{"compound": "amorphous SiO2 with 4.1 Si-CH3 per nm²", "system": "N atom (in a molecule with no bond to the surface; bonded to 2 C and Zr; one of 4 alike) of intact adsorbed Zr(NEtMe)4, coverage 0.69 per nm²", "method": "r2SCAN+rVV10", "remark": "one small patch, and a learned potential made the glass", "bond distance R(N–C) [angstrom]": 1.45, "bond distance R(N–Zr) [angstrom]": 2.07, "height above the topmost non-hydrogen atom of the adsorbate-free surface [angstrom]": 0.4}
{"compound": "the gas-phase reaction CH3CH(CH3)NCHCHNC(CH2)CH3 → CH3CHNCHCHNC(CH2)CH3 + CH3", "method": "r2SCAN+rVV10//PBE0-D3(BJ)", "molar reaction enthalpy at 298 K [kJ mol⁻¹]": 247.1}
{"compound": "the gas-phase ion-pair formation e⁻ + Ti(vinyl)(OMe)3 → Ti(vinyl)(OMe)2⁺ (rearranged) + OCH3⁻ + e⁻", "method": "ωB97M-V//ωB97X-D3(BJ)", "remark": "not checked against measurements", "E_th (thermochemical, 0 K) [eV]": 9.10}
{"compound": "clean (111) surface of iridium", "system": "Cl atom (in Cl2Si; bonded to Si) of reacted SiH2Cl2 (split into Cl2Si (on Ir) and 2 × H (on Ir)), surface coverage 0.98 nm⁻²", "method": "r2SCAN+rVV10", "remark": "other products may be lower", "bond distance R(Cl–Si) [angstrom]": 2.04, "height above the topmost non-hydrogen atom of the adsorbate-free surface [angstrom]": 3.6}
{"compound": "Ru(0001)-(2×2) with 0.25 ML of O in hcp sites", "system": "surface Ru atom (bonded to O and 9 Ru, and to Mo of the adsorbate; 1.2 Å below the adsorbate-free surface's top heavy atom; one of 2 alike) beside reacted Mo(C6H6)2 (split into C6H6Mo (on O and Ru) and C6H6 (with no bond to the surface)), surface coverage 0.99 nm⁻²", "method": "r2SCAN+rVV10", "remark": "other products may be lower", "bond distance R(Ru–O) [angstrom]": 2.06, "min. Ru-Ru bond distance [angstrom]": 2.56, "length of the longest ruthenium–ruthenium bond [angstrom]": 2.84, "Ru–Mo(ads) bond length [angstrom]": 2.46}
{"compound": "a single Cu adatom on Ta(110) with Ga in a quarter of its top layer", "method": "GGA-PBEsol", "remark": "not checked against measurements; the added element's arrangement is assumed", "lowest hopping diffusion barrier [eV]": 0.517, "barrier for replacement of a surface-layer atom by the adatom (exchange process) [eV]": 0.728}
{"compound": "Cu2O(100) with 5.6 bridging OH per nm² (a model of copper's native oxide)", "system": "reaction C2H5O* → C2H4 + OH* at a full inhibitor layer of ethanol (bound by EtOH + OH* → C2H5O* + H2O; 5.6 per nm²), 1.43 nm² cell", "method": "r2SCAN+rVV10", "remark": "this method missed its lab check on layers' densities and losses", "activation energy barrier [eV]": 2.42, "reaction energy with products adsorbed [eV]": 0.67, "reaction energy with products at infinite separation [eV]": 0.98, "energy of desorption of the volatile product [eV]": 0.32}
{"compound": "non-crystalline Al2O3 carrying 7.2 OH per nm² of surface", "system": "surface O atom (bonded to H and Al, and to Al of the adsorbate; 0.1 Å below the adsorbate-free surface's top heavy atom) beside intact adsorbed AlCl3, surface coverage 0.90 nm⁻²", "method": "HSE06 ΔSCF on r2SCAN+rVV10 geometries", "remark": "its lab check passed, but had no case like this; one small patch, and a learned potential made the glass; the surface is metastable, as it has a lower form; a bond of the surface opens", "O 1s binding energy (referenced to the vacuum level of the adsorbate-free surface, calibrated to one measured line) [eV]": 538.37, "ΔE_B(O 1s) relative to the substrate line [eV]": 2.37}
{"compound": "pair of neutral Cr and Pb atoms in vacuum", "system": "putative electronic ground state", "method": "scalar-relativistic r2SCAN", "energy spacing of the two most stable electronic configurations identified at an interatomic distance of 2.4 Å [eV]": 0.15}
{"compound": "pair of neutral H and Rb atoms in vacuum", "system": "head-on approach along the lowest potential curve found, at the stated c.m. energy", "method": "scalar-relativistic r2SCAN", "remark": "not checked against measurements", "internuclear separation at closest approach for E = 1 eV [angstrom]": 1.508, "internuclear separation at closest approach for E = 3 eV [angstrom]": 1.341, "internuclear separation at closest approach for E = 10 eV [angstrom]": 1.048, "internuclear separation at closest approach for E = 30 eV [angstrom]": 0.762, "internuclear separation at closest approach for E = 100 eV [angstrom]": 0.507, "internuclear separation at closest approach for E = 300 eV [angstrom]": 0.3134}
{"compound": "gas-phase reaction Si(OMe)3(acac) → Si(OMe)3 + acac", "system": "acac: acetylacetonato", "method": "CCSD(T)//PBE0-D3(BJ)", "remark": "not checked against measurements", "BDE_298 [kJ mol⁻¹]": 430.9}
{"compound": "alpha-germanium selenide", "system": "Ta_Ge center", "method": "r2SCAN+rVV10", "remark": "the spin is unsure", "no. of unpaired electrons for defect charge +3": 0.0, "no. of unpaired electrons for defect charge +1": 2, "no. of unpaired electrons for defect charge 0": 3, "no. of unpaired electrons for defect charge -1": 2, "no. of unpaired electrons for defect charge -2": 1, "m_loc(Ta), q = +1, PAW-sphere projection [μB]": 1.12}
{"compound": "the aqueous equilibrium [VO2(H2O)4]⁺ + HF ⇌ [VOF(OH)(H2O)3]⁺ + H2O", "method": "PBE0-D3(BJ)/SMD//B3LYP-D4 with 12 explicit outer waters", "remark": "not checked against measurements, and ωB97M-V/SMD's mean absolute error on binding constants is 1.8 log units", "log10 equilibrium constant (25 °C)": 0.8}
{"compound": "gas-phase reaction LaCl2(OH) → LaCl2 + OH", "method": "PBE0-D3(BJ)", "remark": "not checked against measurements", "BDE_298 [kJ mol⁻¹]": 524.4, "entropy of reaction, ΔS_rxn (T = 298 K, P = 1 bar) [J/(mol K)]": 134}
{"compound": "reaction Al(iPr-amd)(C2H5)2* → Al(iPr-amd)(C2H5)* + C2H5* on Al/Ni-terminated NiAl(110)", "system": "iPr-amd: N,N'-diisopropylacetamidinate", "method": "rev-vdW-DF2", "length of the breaking Al-C bond in the transition state [angstrom]": 2.58, "absolute value of the transition-state imaginary frequency, frozen slab [cm⁻¹]": 70, "q_ads(TS), net Bader charge [e]": -0.15, "ZPE correction to the forward barrier [eV]": 0.02}
{"compound": "MgNi6Ge6", "space_group": "P6/mmm", "system": "r2SCAN-relaxed structure", "method": "LAK + Boltzmann transport with a constant relaxation time", "remark": "the same calculation in r2SCAN missed its lab check on Hall coefficients for a constant mean free path; so anisotropic that a polycrystal's value can lie far from the mean", "ordinary R_H at 295 K (H ∥ a, low-field limit, negative if electron-like) [×10⁻¹⁰ m³/C]": -1.74, "weak-field ordinary Hall constant at 295 K for a c-axis field (positive if hole-like) [×10⁻¹⁰ m³/C]": -2.68, "directionally averaged low-field Hall coefficient R_0 at T = 295 K [×10⁻¹⁰ m³/C]": -2.06}
{"compound": "Ce-substituted rutile TiO2 (4 Ce_Ti per 8-f.u. cell)", "system": "one quasi-random cell, stress-free, space group P1, the ideal rutile cell's axes a ≤ b, single domain at 0 K and fixed strain", "method": "DFT-LDA", "remark": "the same calculation in r2SCAN+rVV10 missed its lab check; the rutile cell is partly reconstructed; the cell is polar, so this may be a frozen ferroelectric's response; undoped rutile TiO2 comes out much too soft", "minimum principal static relative permittivity": 24.6, "second-largest principal static dielectric constant": 36.6, "static dielectric constant ε_s (largest principal component)": 40.0}
{"compound": "isolated Sr⁰–Sr⁰ atom pair", "system": "head-on approach along the lowest potential curve found, at the stated c.m. energy", "method": "scalar-relativistic Hartree-Fock", "remark": "not checked against measurements", "internuclear separation at closest approach for E = 1000 eV [angstrom]": 0.638, "internuclear separation at closest approach for E = 3000 eV [angstrom]": 0.4559}
{"compound": "amorphous phase of In-Ga-Zn-O with 3:1:2 cation stoichiometry", "system": "O atom (bonded to 3 In and 1 Ga at 1.87 to 2.49 Å), quenched, defect-free, sample ID 4", "method": "LAK on r2SCAN geometries", "remark": "such values missed their lab check; a learned potential made the glass", "electric quadrupole coupling constant C_Q of the O-17 nucleus [MHz]": -3.10}
{"compound": "amorphous phase of InGaZnO4 (3 K/ps quench)", "system": "In atom (neighbours O at 2.04, 2.06, 2.13, 2.17 and 2.27 Å; nearest metal Zn at 3.05 Å; 3.22 Å from the defect) at an O vacancy (charge +1; the missing O was bonded to 1 In and 2 Ga; nearest metals Ga at 1.8 Å, Ga at 2.0 Å, In at 2.5 Å, In at 3.2 Å and Ga at 3.7 Å)", "method": "r²SCAN", "remark": "not checked against measurements; a learned potential made the glass; this method's Ga and In couplings were 30 to 70% too small in two measured radicals; the isotropic part lacks core polarization; this form is never the stable one in HSE06", "¹¹⁵In isotropic hyperfine coupling constant [MHz]": -38.1, "¹¹⁵In A-tensor principal value (smallest by absolute value) [MHz]": -36.7, "¹¹⁵In hyperfine interaction along the principal axis of second-strongest coupling [MHz]": -37.3, "largest-magnitude eigenvalue of the In-115 hyperfine matrix [MHz]": -40.1}
{"compound": "amorphous In-Ga mixed oxide with a molar In-to-Ga ratio of 2:1", "system": "O atom (neighbours Ga at 1.90 Å (which has 4 O), In at 2.04 Å (4 O), In at 2.21 Å (6 O), In at 2.48 Å (6 O); 3.36 Å from the defect) at an O vacancy (charge +1; the missing O was bonded to 3 In and 1 Ga; nearest metals In at 1.9 Å, In at 2.1 Å, Ga at 2.2 Å, In at 2.7 Å and Ga at 3.3 Å)", "method": "LAK on r2SCAN geometries", "remark": "a learned potential made the glass; this form is never the stable one in HSE06", "s-orbital spin population in the atom's PAW sphere [electrons]": 0.005, "p-orbital spin population in the atom's PAW sphere [electrons]": 0.053}
{"compound": "gallium nitride", "space_group": "P63mc", "system": "Sc on Ga's site at the inversion domain boundary of the type IDB* on (10-10), q = 0", "method": "HSE06 on r2SCAN geometries", "remark": "not checked against measurements", "segregation energy at the site closest to the fault plane (negative = bound) [eV]": -0.108}
{"compound": "Ni5Al3", "space_group": "Cmmm", "system": "off-center N on Ni's site, Ni(4h), setting with a < b", "method": "PBEsol + defect scattering theory", "remark": "not checked against measurements", "direction-averaged residual resistivity per atomic percent in the dilute limit [μΩ cm per at.%]": 35.5}
{"compound": "c-[C(CHCH)CHCHCHCH] adsorbed on RuAl(100) with Al termination", "method": "rev-vdW-DF2", "nearest-neighbour C_ads–Al_surf distance [angstrom]": 2.04, "maximum C-C bond length within the adsorbate [angstrom]": 1.45}